Computed values

[r2SCAN+rVV10] Rb2MgPo2 (Ibam, #72): density of states effective mass for electrons = 0.20 mₑ, Nc at 300 K = 2.2e+18 cm⁻³, energy distance from the lowest conduction band to the next = 1.43 eV, mh = 1.7 mₑ, valence band DOS mass = 2.1 mₑ, valence-band effective DOS at 300 K = 7.4e+19 cm⁻³
[r2SCAN+rVV10] C15H10Br2N2O2 (P-1, #2): density of states effective mass for electrons = 11 mₑ, Nc at 300 K = 9e+20 cm⁻³, energy distance from the lowest conduction band to the next = 0.00 eV, mh = 9.6 mₑ, valence band DOS mass = 7.6 mₑ, valence-band effective DOS at 300 K = 5.3e+20 cm⁻³
[r2SCAN] CuMgPtO4 (Imma, #74): density of states effective mass for electrons = 7.8 mₑ, Nc at 300 K = 5.5e+20 cm⁻³, energy difference from the first conduction band to the next with the same spin = 0.05 eV, mh = 4.8 mₑ, valence band DOS mass = 4.5 mₑ, valence-band effective DOS at 300 K = 2.4e+20 cm⁻³
[r2SCAN+U] Pr2ZnMnO6 (C2/m): density of states effective mass for electrons = 1.1 mₑ, Nc at 300 K = 3e+19 cm⁻³, energy difference from the first conduction band to the next with the same spin = 0.61 eV, mh = 1.2 mₑ, valence band DOS mass = 3.3 mₑ, valence-band effective DOS at 300 K = 1.5e+20 cm⁻³
[r2SCAN+rVV10] KAgHgSe2 (C2/m, #12): density of states effective mass for electrons = 0.19 mₑ, Nc at 300 K = 2.2e+18 cm⁻³, energy distance from the lowest conduction band to the next = 1.23 eV, mh = 0.40 mₑ, valence band DOS mass = 1.3 mₑ, valence-band effective DOS at 300 K = 3.7e+19 cm⁻³
[r2SCAN+rVV10] TeS (P1, #1): density of states effective mass for electrons = 0.65 mₑ, Nc at 300 K = 1.3e+19 cm⁻³, energy distance from the lowest conduction band to the next = 0.30 eV, mh = 0.40 mₑ, valence band DOS mass = 1.3 mₑ, valence-band effective DOS at 300 K = 3.8e+19 cm⁻³
[r2SCAN+U] Ba4Mn3O10 (Cmce): density of states effective mass for electrons = 18 mₑ, Nc at 300 K = 1.9e+21 cm⁻³, energy difference from the first conduction band to the next with the same spin = 0.00 eV, mh = 8.9 mₑ, valence band DOS mass = 11 mₑ, valence-band effective DOS at 300 K = 9.1e+20 cm⁻³
[r2SCAN+U+rVV10] (NH4)2MoF6 (P-3m1, #164): density of states effective mass for electrons = 5.6 mₑ, Nc at 300 K = 3.3e+20 cm⁻³, energy difference from the first conduction band to the next with the same spin = 3.19 eV, opposite-spin CB edge relative to the overall CB minimum = 1.06 eV, mh = 13 mₑ, valence band DOS mass = 10 mₑ
[r2SCAN+rVV10] SnSe2 (R-3m, #166): density of states effective mass for electrons = 0.76 mₑ, Nc at 300 K = 1.7e+19 cm⁻³, energy distance from the lowest conduction band to the next = 3.56 eV, mh = 0.68 mₑ, valence band DOS mass = 4.0 mₑ, valence-band effective DOS at 300 K = 2e+20 cm⁻³
[r2SCAN+rVV10] ScInSnCl6 (P312): density of states effective mass for electrons = 12 mₑ, Nc at 300 K = 1e+21 cm⁻³, energy distance from the lowest conduction band to the next = 0.00 eV, mh = 1.6 mₑ, valence band DOS mass = 1.8 mₑ, valence-band effective DOS at 300 K = 6.2e+19 cm⁻³
[r2SCAN] NaAg3F4 (Pmmn, #59): density of states effective mass for electrons = 0.57 mₑ, Nc at 300 K = 1.1e+19 cm⁻³, energy distance from the lowest conduction band to the next = 2.44 eV, mh = 2.4 mₑ, valence band DOS mass = 8.2 mₑ, valence-band effective DOS at 300 K = 5.9e+20 cm⁻³
[r2SCAN] CsTcF6 (R-3m, #166): density of states effective mass for electrons = 6.5 mₑ, Nc at 300 K = 4.2e+20 cm⁻³, energy difference from the first conduction band to the next with the same spin = 4.17 eV, opposite-spin CB edge relative to the overall CB minimum = 0.93 eV, mh = 24 mₑ, valence band DOS mass = 10 mₑ
[r2SCAN] InV3O9 (C2/c, #15): density of states effective mass for electrons = 5.2 mₑ, Nc at 300 K = 3e+20 cm⁻³, energy distance from the lowest conduction band to the next = 0.07 eV, mh = 11 mₑ, valence band DOS mass = 12 mₑ, valence-band effective DOS at 300 K = 1e+21 cm⁻³
[r2SCAN] Ra2MgUO6 (Fm-3m, #225): density of states effective mass for electrons = 33 mₑ, Nc at 300 K = 4.7e+21 cm⁻³, energy distance from the lowest conduction band to the next = 0.80 eV, mh = 3.3 mₑ, valence band DOS mass = 13 mₑ, valence-band effective DOS at 300 K = 1.2e+21 cm⁻³
[r2SCAN] K3Na2ReO6 (C2/m): density of states effective mass for electrons = 2.7 mₑ, Nc at 300 K = 1.1e+20 cm⁻³, energy distance from the lowest conduction band to the next = 0.28 eV, mh = 7.2 mₑ, valence band DOS mass = 11 mₑ, valence-band effective DOS at 300 K = 8.6e+20 cm⁻³
[r2SCAN+rVV10] RbKCuCl4 (P2_1/m, #11): density of states effective mass for electrons = 12 mₑ, Nc at 300 K = 1.1e+21 cm⁻³, energy difference from the first conduction band to the next with the same spin = 0.00 eV, mh = 47 mₑ, valence band DOS mass = 16 mₑ, valence-band effective DOS at 300 K = 1.6e+21 cm⁻³